amorphous SiO2 surface with an OH density of 4.1 nm⁻², reaction O-H* + O-WCl5* → (O)2WCl4* + HCl (later ligand exchange; following O-H* + WCl6 → O-WCl5* + HCl; the grafted W is bonded to one O of the surface), lateral cell area of 1.45 nm² by transition-state theory on HSE06-D3(BJ)//r2SCAN+rVV10 (remark: r2SCAN+rVV10 missed its lab check on barriers; may be largely strain; one patch of a glass that a learned potential made) -> log₁₀ of the first-order rate constant for barrier crossing at 100 °C, in s⁻¹ -13.4, log₁₀ of the first-order rate constant for barrier crossing at 200 °C, in s⁻¹ -8.0, log₁₀ of the first-order rate constant for barrier crossing at 300 °C, in s⁻¹ -4.6, log₁₀ of the first-order rate constant for barrier crossing at 400 °C, in s⁻¹ -2.1
β-Si3N4(0001) with 6.0 NH2 and 6.0 NH per nm², etch step (*N)2(*NH)SiCl + HF(g) → (*N)2(*NH)SiF + HCl(g) (HF replacing Cl), 1.50 nm² cell by transition-state theory on HSE06-D3(BJ)//r2SCAN+rVV10 (remark: r2SCAN+rVV10 missed its lab check on barriers) -> log10 of the elementary-step rate constant in s⁻¹ from the adsorbed state at T = 25 °C -17.9, log10 of the elementary-step rate constant in s⁻¹ from the adsorbed state at T = 250 °C -4.4, log10 of the elementary-step rate constant in s⁻¹ from the adsorbed state at T = 600 °C 2.8
otherwise H-covered Si(110), reaction SnH3* + H* → SnH2* + H2(g) (elimination from an adsorbed fragment; the group's H leaves with the other site's H) at two bonded surface atoms (Si-SnH3 and Si-H), 1.25 nm² cell by transition-state theory on RPBE//r2SCAN+rVV10 (remark: not checked against measurements) -> base-10 logarithm of the rate constant in s⁻¹ for crossing the activation barrier at 400 °C 0.1, base-10 logarithm of the rate constant in s⁻¹ for crossing the activation barrier at 600 °C 3.2, base-10 logarithm of the rate constant in s⁻¹ for crossing the activation barrier at 800 °C 5.1, base-10 logarithm of the rate constant in s⁻¹ for crossing the activation barrier at 1000 °C 6.4
Ge(111), with one H on each top Ge atom, etch step (*Ge)SiHCl2 → *GeH + SiCl2(g) (SiCl2 leaving), 1.25 nm² cell by transition-state theory on RPBE//r2SCAN+rVV10 (remark: r2SCAN+rVV10 missed its lab check on barriers) -> base-10 logarithm of the rate constant k (s⁻¹) for crossing the activation barrier at 25 °C -18.3, base-10 logarithm of the rate constant k (s⁻¹) for crossing the activation barrier at 250 °C -4.8, base-10 logarithm of the rate constant k (s⁻¹) for crossing the activation barrier at 600 °C 2.4
otherwise clean GaP(001)-2×4 with mixed dimers, reaction C2H5* + H* → C2H6(g) (recombinative desorption) at the two atoms of one dimer (Ga-C2H5 and P-H), 2.36 nm² cell by transition-state theory on HSE06-D3(BJ)//r2SCAN+rVV10 (remark: r2SCAN+rVV10 missed its lab check on barriers; a higher saddle may lie on the way; the surface rearranged as it relaxed) -> base-10 logarithm of the rate constant in s⁻¹ for crossing the activation barrier at 400 °C 1.3, base-10 logarithm of the rate constant in s⁻¹ for crossing the activation barrier at 550 °C 3.4, base-10 logarithm of the rate constant in s⁻¹ for crossing the activation barrier at 700 °C 4.9
amorphous Al2O3 with 7.2 × 10¹⁴ F atoms/cm², etch step HF(g) → F (on 1 Al) + H (on 1 O), with the surface's O-Al and O-Al parted (HF splitting its H-F bond, starting over Al and O), 1.11 nm² slab model by transition-state theory on r2SCAN+rVV10 (remark: not checked against measurements; one patch of a glass that a learned potential made; the surface is metastable, as it has a lower form) -> log10 of the elementary-step rate constant in s⁻¹ from the adsorbed state at T = 25 °C 6.8, log10 of the elementary-step rate constant in s⁻¹ from the adsorbed state at T = 250 °C 9.5, log10 of the elementary-step rate constant in s⁻¹ from the adsorbed state at T = 600 °C 11.0
AlN(10-10) passivated with one NH2 group per top-layer Al and one H atom per top-layer N, reaction N-AlMeCl* + NH2 → N-AlMe(NH2)* + Cl (ligand's substitution by a radical; following N-H* + AlMe2Cl → N-AlMeCl* + CH4; the grafted Al is bonded to one N and one NH2 of the surface), lateral cell size 0.93 nm² by transition-state theory on rev-vdW-DF2//r2SCAN+rVV10 (remark: not checked against measurements; the products lie above the transition state) -> log10 surface reaction rate constant (s⁻¹, from the adsorbed state, 300 °C) 5.6, log10 surface reaction rate constant (s⁻¹, from the adsorbed state, 400 °C) 6.2
clean GaAs(111)B-(2×2) surface, reaction PH2C(CH3)3(g) → PHC(CH3)3* + H* (dissociative adsorption) at two atoms of one trimer (bare As and bare As), lateral cell area of 1.66 nm² by transition-state theory on rev-vdW-DF2//r2SCAN+rVV10 (remark: r2SCAN+rVV10 missed its lab check on barriers) -> log10 k_ads→TS (k in s⁻¹) at 400 °C -2.2, log10 k_ads→TS (k in s⁻¹) at 550 °C 0.6, log10 k_ads→TS (k in s⁻¹) at 700 °C 2.5
otherwise hydrogen-covered silicon (110) surface, reaction CH3* + H* → CH4(g) (recombinative desorption) at two top atoms that face each other across a trough (Ge-CH3 and Ge-H), lateral cell area of 1.25 nm² by transition-state theory on HSE06-D3(BJ)//r2SCAN+rVV10 with a CCSD(T) cluster correction (remark: r2SCAN+rVV10 missed its lab check on barriers; a state with two lone dangling bonds may have a lower, spin-polarized form) -> log10[k(400 °C)/s⁻¹], starting from the first state of the path -7.4, log10[k(600 °C)/s⁻¹], starting from the first state of the path -2.7, log10[k(800 °C)/s⁻¹], starting from the first state of the path 0.3, log10[k(1000 °C)/s⁻¹], starting from the first state of the path 2.3
3C-SiC(001)-2×1 with H on all other surface sites, reaction CH3* + H* → CH2* + H2(g) (elimination from an adsorbed fragment; the group's H leaves with the other site's H) at the two atoms of one dimer (Si-CH3 and Si-H), lateral cell area of 1.52 nm² by transition-state theory on HSE06-D3(BJ)//r2SCAN+rVV10 (remark: not checked against measurements; a spin crossing wasn't calculated) -> log₁₀ of the first-order rate constant for barrier crossing at 1100 °C, in s⁻¹ 1.4, log₁₀ of the first-order rate constant for barrier crossing at 1350 °C, in s⁻¹ 3.4, log₁₀ of the first-order rate constant for barrier crossing at 1600 °C, in s⁻¹ 5.0
unpassivated clean InSb(110) surface, reaction Zn(C2H5)2(g) → ZnC2H5* + C2H5* (dissociative adsorption; ZnC2H5 goes to the Sb atom and C2H5 to the In atom) at two bonded surface atoms (bare In and bare Sb), lateral cell area of 1.80 nm² by transition-state theory on ωB97M-V//r2SCAN+rVV10 (remark: r2SCAN+rVV10 missed its lab check on barriers) -> log10 k_ads→TS (k in s⁻¹) at 300 °C 7.2, log10 k_ads→TS (k in s⁻¹) at 400 °C 8.0, log10 k_ads→TS (k in s⁻¹) at 500 °C 8.5
hydroxylated monoclinic-phase ZrO2(-111) at 4.5 bridging OH per nm², reaction O-H* + Zr(MeCp)2Me(OMe) → O-Zr(MeCp)2Me* + MeOH (first ligand exchange), lateral cell size 1.33 nm² by transition-state theory on rev-vdW-DF2//r2SCAN+rVV10 (remark: r2SCAN+rVV10 missed its lab check on barriers; a higher saddle may lie on the way; the products lie above the transition state) -> log10 surface reaction rate constant (s⁻¹, from the adsorbed state, 100 °C) 6.2, log10 surface reaction rate constant (s⁻¹, from the adsorbed state, 200 °C) 7.7, log10 surface reaction rate constant (s⁻¹, from the adsorbed state, 300 °C) 8.7, log10 surface reaction rate constant (s⁻¹, from the adsorbed state, 400 °C) 9.4
OH-terminated amorphous Ta2O5 (4.7 OH nm⁻²), etch step *Ta + *OH + HF(g) + H2O(g) → *Ta-F + H2O(g) + H2O(g) (HF turning OH into H2O, with H2O as the proton's relay), at a site with one Ta that starts bonded to O at 1.88, O at 1.89, O at 1.90, O at 1.91 and O at 2.05 Å, 1.27 nm² cell by transition-state theory on HSE06-D3(BJ)//r2SCAN+rVV10 (remark: not checked against measurements; one patch of a glass that a learned potential made; the products lie above the transition state; the saddle may be that of another motion; the surface is metastable, as it has a lower form) -> log10 of the elementary-step rate constant in s⁻¹ from the adsorbed state at T = 25 °C 3.8, log10 of the elementary-step rate constant in s⁻¹ from the adsorbed state at T = 250 °C 7.2, log10 of the elementary-step rate constant in s⁻¹ from the adsorbed state at T = 600 °C 9.0
clean a-HfO2, etch step Br2(g) → Br (on 1 Hf and 1 O) + Br (on 1 Hf) (Br2 breaking its Br-Br bond), A = 1.19 nm² per surface cell by transition-state theory on r2SCAN+rVV10 (remark: not checked against measurements; a lower path may exist; one patch of a glass that a learned potential made) -> lg k from the beginning of the path, k in s⁻¹, at 25 °C 9.8, lg k from the beginning of the path, k in s⁻¹, at 250 °C 11.0, lg k from the beginning of the path, k in s⁻¹, at 600 °C 11.6
TiN(111), with a full layer of NH in the places of the next N, reaction N-H* + SiH2Cl2 → N-SiH2Cl* + HCl (first ligand exchange), 0.93 nm² cell by transition-state theory on r2SCAN+rVV10 (remark: this method missed its lab check on barriers) -> log10 k_ads→TS (k in s⁻¹) at 300 °C 7.2, log10 k_ads→TS (k in s⁻¹) at 400 °C 7.9
adsorbate-free (10-10) surface of wurtzite-type ZnO, reaction AlMe3 → AlMe2* + Me* (dissociative adsorption), lateral cell area of 1.34 nm² by transition-state theory on RPBE//r2SCAN+rVV10 (remark: r2SCAN+rVV10 missed its lab check on barriers) -> log10 k_ads→TS (k in s⁻¹) at 100 °C -5.0, log10 k_ads→TS (k in s⁻¹) at 200 °C -1.1, log10 k_ads→TS (k in s⁻¹) at 300 °C 1.4, log10 k_ads→TS (k in s⁻¹) at 400 °C 3.1